Computed values

* InAlO3, sheet, two layers, parallel, O over O: PBE+D3(BJ) (remark: doubtful) work function 7.9 eV
* Mn2NiCuBiSb [P-4m2], 2 + 2 superlattice: SevenNet-0 (machine-learned potential) bulk modulus 89 GPa
* BiSbSTe2, atomically thin sheet, double layer, interlayer rotation 180°, Te at the Sb top site: r2SCAN+D4 (remark: doubtful) electron affinity 4.3 eV
* rhombohedral YbTlSSe [R3m]: PBEsol+D3(BJ) (remark: doubtful: it includes the strain energy of another functional's geometry) energy of formation -1.1 eV per atom
* ThNCl [P4/nmm]: r²SCAN bulk modulus 89 GPa
* trigonal ordered Hf0.5Zr0.5CrCN [P3m1], superlattice with 1/1 periodicity: r²SCAN (remark: not the ground state) net moment 0.6 μB per atom
* monoclinic TaSnS4 [P2/m]: PBE+D3(BJ) volume 21 Å³ per atom
* platinum diselenide, atomically thin sheet, bilayer, parallel stacking, Se above subsurface Se: PBE+rVV10L electron affinity 4.6 eV
* niobium disulfide, atomically thin sheet, double layer, 180° relative rotation, S facing a hollow of the other layer: r²SCAN work function 6.2 eV
* monoclinic Nb2Mo4IrPt [Pm]: r²SCAN calculated band gap 0.0 eV
* 2H-aluminum phosphide: GW (G0W0 from PBE) calculated band gap 2.8 eV [experiment: AlP (F-43m): band gap = 2.45 eV (300 K, indirect)]
* platinum ditelluride, atomically thin sheet, bilayer, parallel stacking, Te above subsurface Te: PBE+D3(BJ) calculated band gap 0.0 eV
* monoclinic ScGaInN3 [Pc], superlattice with 2/2 periodicity: SevenNet-l3i5+D3(BJ) (machine-learned potential) shear modulus (Hill average) 52.52 GPa, Young's modulus (Hill average) 141.0 GPa
* indium monotelluride, atomically thin sheet, double layer, 180° relative rotation, Te facing a hollow of the other layer: LDA electron affinity 4.2 eV
* PbGeSe2Te, atomically thin sheet, parallel-stacked bilayer, Se on top of Te: rVV10 density of states within about 0.2 eV of the Fermi level 0.719 states/eV per atom, binding energy of the two layers 0.576 J/m²
* NbSSe, atomically thin sheet, two stacked monolayers, same orientation, selenium over hollow sites: PBE+D3(BJ) density of states within about 0.2 eV of the Fermi level 0.894 states/eV per atom, binding energy of the two layers 0.566 J/m²